First-principles data

1. La5PtZn4 (P4/mmm), (110) surface, 10.4 Å film: PET-OMAD-S (machine-learned potential) (remark: doubtful: the cells may differ in a second way, such as a distortion that only some of them made, so their differences needn't come from the stated change) specific surface energy 0.7 J/m²
2. Cu₂Rh₅Mn (I4/mmm), (100) slab, 3.8 Å thick: r2SCAN (remark: doubtful) specific surface energy 2.2 J/m²
3. CoTa₂ (I4/mcm), (100) slab, 12.1 Å thick: HSE06 (remark: doubtful: it includes the strain energy of another functional's geometry) specific surface energy 3.2 J/m²
4. Sc3PdAl3Si2 (P-62m), (10-10) surface, 17.1 Å film: r2SCAN+D3(BJ) specific surface energy 1.7 J/m²
5. SnNi₂Sb (P6̄m2), (112̄0) slab, 7.8 Å thick: MACE-MPA-0 (machine-learned potential) specific surface energy 1.0 J/m²
6. AlRhRuTi (F4̄3m), (110) slab, 6.4 Å thick: r2SCAN+rVV10 (remark: doubtful: it includes the strain energy of another functional's geometry) specific surface energy 2.9 J/m²
7. GaZnRu₂Sc₄ (R3̄m), (112̄0) slab, 9.1 Å thick: HSE06 (remark: doubtful: it includes the strain energy of another functional's geometry) specific surface energy 1.6 J/m²
8. BaGa (P63/mmc), (11-20) surface, 11.2 Å film: PBEsol specific surface energy 0.6 J/m²